Calculated properties

Q: What does GGA-PBEsol give for VNb2N3 (space group Cm) (at the lattice parameters of TaNb2N3)?
A: The calculated band gap is 0.00 eV.